DFT results

According to rev-vdW-DF2, the reaction MoO2(acac)2* + H* → MoO2(acac)* + Hacac* on Mo(321) precovered with 7.8 H per nm² (1.67 nm² cell, Hacac: acetylacetone (enol), acac: acetylacetonate) (remark: this method missed its lab check on clean surfaces' barriers; the barrier may be far too high, as the path may not begin at the reactant's lowest pose; DFT didn't follow the whole path) has a reaction barrier referenced to the separately adsorbed reactants of 1.71 eV.
According to r2SCAN+rVV10//rev-vdW-DF2, the surface reaction NH2* + O* → NH* + OH* on D0₂₃-structured ZrAl3(110) terminated by Al (remark: the same calculation in rev-vdW-DF2 missed its lab check) has a reaction barrier referenced to the separately adsorbed reactants of 1.44 eV.
According to optB88-vdW//rev-vdW-DF2, the surface step C2H4* + O* → CH2CH* + OH* on the (100) face of rhodium (remark: the same calculation in rev-vdW-DF2 missed its lab check) has a reaction barrier referenced to the separately adsorbed reactants of 1.14 eV.
According to optB88-vdW//rev-vdW-DF2, the surface reaction AlF(ads) + H(ads) → Al(ads) + HF(ads) on Al-terminated NiAl(100) (remark: the same calculation in rev-vdW-DF2 missed its lab check; freeing the products takes more than this barrier; a much lower path may exist; probably too high; only an estimate, as no saddle converged; a reactant or product has no intact minimum) has a reaction barrier referenced to the separately adsorbed reactants of 2.25 eV.